First-principles data

monoclinic Ca12Ni6Pt6BP12 [Pm], spin polarization neglected | r2SCAN | average volume per atom: 18.6 Å^3/atom
tetragonal CuGa3As2Te2 [P-4m2] | r2SCAN+rVV10 | minimum swap energy ΔE_swap over pairs of unlike atoms: 0.67 eV
NaCl-type yttrium monosulfide | r2SCAN+rVV10 | elongation of the crystal's equilibrium form: 1 | flatness of the Wulff polyhedron: 1 | dominant facet family's share of the equilibrium crystal shape (ECS) area: 98 % | area-weighted mean surface energy from the Wulff construction: 0.836 J/m2 | formation energy E_f of 5 nm NPs: -2.143 eV atom⁻¹
orthorhombic ordered MgSn0.5Ge0.5N2 [Pmn21], O_{i} defect | the study of a defect (r2SCAN, against HSE06's band edges) | mid-gap defect formation energy in the most favourable chemical-potential limit: 4.87 eV | interstitial E_f at E_F = E_g/2 (elemental chemical potential): 0.23 eV
KBa7W8O32 [I-4] | r2SCAN (remark: the magnetic order is undecided) | net spin moment: 0.02 Bohr magnetons per atom
TiMoTc2 [Fm-3m] | r2SCAN+rVV10 | crystallographic density D_x: 9.56 g/cm^3 | energy above the convex hull of competing phases: -51 meV/atom | cohesive energy E_c: 6.45 eV atom⁻¹ | N(E_F): 0.31 per eV per atom
orthorhombic metaarsenous acid [Pna21] | r2SCAN+rVV10 | hole polaron level above the VBM: 1.44 eV | STH binding energy: 0.247 eV
ZrZn [Pm-3m], (310) surface | LDA | surface formation energy: 2.15 J/m2